Simulation summary

Y3ZnSi3 (Imm2, orthorhombic)
functional: r2SCAN meta-GGA
density of states at the Fermi level: 0.43 per eV per atom

La2YBi3 (I4/mmm, tetragonal)
functional: r²SCAN+rVV10
Vzz at the La nucleus: 1.32 ×10²¹ V/m²
La-site field-gradient asymmetry parameter: 0.00
La quadrupolar coupling magnitude: 6.59 MHz
highest-frequency La NQR line: 1.41 MHz
Vzz at the Y nucleus: -2.32 ×10²¹ V/m²
Y-site field-gradient asymmetry parameter: 0.00

Li8Ta2O9 (P-1, triclinic)
functional: r2SCAN meta-GGA
Ta–O nearest-neighbor distance: 1.90 Å
Li–O nearest-neighbor distance: 1.91 Å

Y3AuO6 (P-1, triclinic)
functional: r²SCAN shifted to the HSE06 gap
589 nm refractive index along an indicatrix axis inclined at 37° to a: 1.96
principal refractive index at 589 nm (axis inclined 25° to c): 2.19
refractive index at 589 nm in a direction 13° from the b axis: 2.27